Computed values

rev-vdW-DF2 predicts that the band of the bend of OH bonded to Si (mixed with the Si-O stretch of OH bonded to Si; motion of the slab's own bonds; the 3rd highest in wavenumber of 3 such; 2 modes per cell) at the reacting site before the step Hf-O-H* + TiCl4 → Hf-O-TiCl3* + HCl (earlier: HfCl4 binds at O-H and loses Cl as HCl, then H2O replaces the grafted group's Cl with OH, releasing HCl (three times)) on OH-terminated α-cristobalite SiO₂(101) with 4.9 single Si-OH groups per nm² (1.6 nm² cell) (remark: such values missed their lab check in r2SCAN+rVV10) has a harmonic band position averaged over modes with intensities as weights of 871 cm⁻¹.